Within r2SCAN+D4, a (110)-oriented surface of Ag1 Zn4 [C2/m] (10.5 Å thick film) is found to have a work function of 4.34 eV.

Within DFT-LDA, Ba1 Cu3 O5 Sr1 [Amm2] (remark: doubtful: it includes the strain energy of another functional's geometry) is found to have a ΔEf of -1.77 eV atom⁻¹.

A K atom occupying a Sr lattice site (K_Sr) in Ca7 Sr1 [Fm3̄m] (sublattice concentration 1/4) was studied in HSE06 hybrid DFT, where its ΔE_sub equals 0.58 eV.

Bi substituting for Cd (site 2 of 2) in Cd2GeSiP4 [I-4] (1 in 10) was studied in r2SCAN meta-GGA, where its cell length a equals 5.814 Å, its c-axis lattice parameter equals 10.48 Å, its mean dopant–neighbour distance over the 4 closest atoms equals 2.770 Å and its relative change in mean atomic volume equals 1.380 %.

A (101)-oriented surface of Al5 Ni4 Ta1 [P4/mmm] (11.2 Å thick film) was studied in r2SCAN meta-GGA, where its work function equals 4.35 eV.

A (112̄0)-oriented surface of Bi2 Hf1 P2 Ti3 [P3m1] (5.5 Å thick film) was studied in r2SCAN meta-GGA, where its average nearest-neighbor distance ⟨dNN⟩ equals 2.481 Å, its slab thickness d between the centres of the outermost atoms equals 4.606 Å and its minimum interatomic distance equals 2.323 Å.

Within HISS, a (101)-oriented surface of Nb4 Ru5 Ta1 [P4/m] (11.2 Å thick film) (remark: doubtful: it includes the strain energy of another functional's geometry) is found to have a surface energy γ of 2.87 J m-2.

Ga3 O2 Sc9 [P3̄m1] was studied in HSE06 hybrid DFT, where its DOS near EF (about ±0.4 eV) equals 0.712 states/eV per atom.

As1 Ba4 Cl1 Se2 [P2/m] was studied in r2SCAN meta-GGA, where its cell length a equals 8.082 Å, its length of lattice vector b equals 4.719 Å and its c-axis lattice parameter equals 8.119 Å.

Within rVV10, a neutral missing Mo atom (v_Mo) (next to 3 Se and 3 Te) in Mo2 S1 Se2 Te1 [P6̄m2] (supercell size: 36 atoms, reference: pure elements) is found to have an E_form of 3.31 eV.

A neutral missing Nb atom (v_Nb) (next to 4 Ge, 2 Nb, 4 Si and 2 Ti) in Ge3 Nb4 Si5 Ti4 [Pm] (simulation box of 32 atoms) was studied in BLYP, where its DOS near EF (about ±0.4 eV) equals 0.631 states/eV per atom.

Within r2SCAN+D3(BJ), Hg1 Mg1 S2 [R3̄m] is found to have an effective mass of electrons of 0.30 m_0.